Simulation summary

| Crystal | Case | Method | Remark | Isotropic C-13 hyperfine coupling of the atom with the most spin at charge state +1 [MHz] |
|---|---|---|---|---|
| Si-site vacancy in the interface region of SiO2 on a 4H-SiC(1-100) substrate | 3.8 Å past interface 2 into 4H-SiC, position bonded to 4 carbon atoms | HSE06 hybrid DFT | one site in one model; the defect moves or rebonds away from this site; this method missed its lab check | 115.3 |